formula & symmetry & system & measured & theory & theoretical band-gap energy [eV] \\
\hline
ordered Ga0.75Al0.25As & #25 & biaxially strained by +2% in the (100) plane & Ga0.75Al0.25As (alloy, F-43m): band gap 1.81 eV (film, 300 K, direct, reflectivity) & MS2 & 0.93 \\
CdBr2 & - & sheet & - & HSE06 & 4.21 \\
ZnCa5O6 & #187 & - & - & r2SCAN+D4 & 2.75 \\
SbB2As3 & P-6m2 & +2% biaxial strain in the (0001) plane, other dimensions held & - & PBE+D3(BJ) & 0.00 \\
PtK2Br4 & #123 & biaxially strained by +2.4% in the (001) plane, cell otherwise fixed & - & B3LYP & 3.14 \\
ordered Sc0.6Al0.4N & #166 & - & - & vdW-DF-cx & 0.44 \\
VPrO3 & #221 & - & - & HSE06 & 0.00 \\
In6Se5S & - & freestanding sheet, +2% uniaxial strain along the shortest lattice vector, other dimensions fixed & - & PBE+D3(BJ) & 1.37 \\
SnHfO4 & #115 & - & - & GW (G0W0 from PBE) & 2.85 \\
AlB3N4 & #44 & - & - & rev-vdW-DF2 & 2.48 \\
SnNa4O4 & #2 & - & - & PBE0@PBE & 4.49 \\
GeBi2Se2Te2 & - & freestanding sheet & - & LDA & 0.40 \\